Computed values

formula; symmetry; system; method; remark; work function [eV]; experimental value
MnNi₂Al₃; P4/mmm, tetragonal; (110) face, 5.9 Å film; optPBE-vdW; -; 4.83; -
MgSc₂Br₆; C2/m, monoclinic; isolated sheet, 3 layers; rVV10; -; 3.86; -
Ta₂Nb₅; -; (0001)-cut slab, about 13 Å thick ({111} on the underlying cubic axes), with Ti for the outermost Ta; PBEsol; -; 3.60; -
Hf₂Ni₂Au; P4/mbm, tetragonal; (100) face, 3.5 Å film; MS-PBEl; -; 3.86; -
AuZn; P2₁3, cubic; (001) face, 5.0 Å film; r2SCAN; -; 4.63; -
MgInAl; P4/nmm, tetragonal; (100) face, 7.7 Å film; r2SCAN+rVV10; -; 3.89; -
LaAgInGa; F-43m; (110) surface, 12.6 Å film; r2SCAN+rVV10; -; 3.91; -
BaPdGeSi₂; I4mm, tetragonal; (100) face, 4.4 Å film; rev-vdW-DF2; -; 3.77; -
GeSi3C; R-3m; (11-20) surface, 3.6 Å film; r2SCAN; -; 4.31; -
Hf₂PdSi₂; C2/m, monoclinic; (100) face, 17.9 Å film; r2SCAN; -; 4.11; -
Mg2ZnO3; -; (001) film, about 13 Å thick ({100} on the underlying cubic axes), with Cu for the outermost Zn; HSE06; doubtful: this k-mesh is coarse for a metal; 5.66; -
Pt₇Ag₆; R3̄m, rhombohedral; (101̄1) face, 9.0 Å film; r2SCAN; -; 4.53; -
Sc3AgIn2; P-3m1; (10-10) surface, 8.5 Å film; r2SCAN; -; 3.65; -
MgZrSb₂; P3̄m1, trigonal; (101̄0) face, 3.5 Å film; r2SCAN+SOC; -; 4.41; -
Ba₂SrMg; P4/mmm, tetragonal; (110) face, 18.3 Å film; HSE06; doubtful: the differences between the cells may be largely numerical noise or rounding; 2.53; -
LaScRhSi₂; I4̄m2, tetragonal; (100) face, 6.2 Å film; TASK; -; 3.17; -
PdNiCu₄; -; (110)-cut slab, about 9 Å thick, with Zn for the outermost Cu; PBEsol; -; 4.66; -
Ti₃Co₂Al₃; P6̄2m, hexagonal; (101̄0) face, 11.6 Å film; WC; -; 3.66; -
LaAuAgGe₂; I4̄m2, tetragonal; (100) face, 8.7 Å film; HISS; -; 3.77; -
Ru2PtNiAl4; R-3m; (11-20) surface, 10.5 Å film; r2SCAN; -; 4.92; -
TiZrTaSe₆; R3, rhombohedral; isolated sheet, 2 layers; r2SCAN+D3(BJ); -; 5.15; -
Zr₂CrN₃; Immm, orthorhombic; (010) face, 9.0 Å film; HSE06; doubtful; 2.14; -
Ta₄Ru; I4/m, tetragonal; (110) face, 10.2 Å film; MGGAC; -; 4.14; -
TiMo₆; Fmmm, orthorhombic; (100) face, 6.3 Å film; r2SCAN; -; 3.79; -
RhPtGe; F-43m; (110) surface, 6.1 Å film; PBEsol; -; 5.20; -
Hf₆PtSe₂; P6̄2m, hexagonal; (101̄0) face, 12.8 Å film; SCAN+rVV10; -; 3.88; -
hcp tin; P6₃/mmc, hexagonal; (112̄0) face, 10.1 Å film; HSE06; -; 4.01; Sn (I41/amd): work function 4.43 eV (contact potential difference)
CrMoCN; P3̄m1, trigonal; (112̄0) face, 6.9 Å film; r2SCAN+rVV10; doubtful; 4.25; -
Zr₄ZnIn; C2/m, monoclinic; (110) face, 14.5 Å film; r2SCAN+SOC; -; 3.73; -
Hf₂Co₂In; P4/mbm, tetragonal; (100) face, 3.5 Å film; PBEsol; -; 3.46; -
RhPtGe₂; Pmn2₁, orthorhombic; (010) face, 5.5 Å film; LDA; -; 5.01; -
RbCuF3; I4/mcm; (100) surface, 11.8 Å film; PBEsol; -; 6.04; -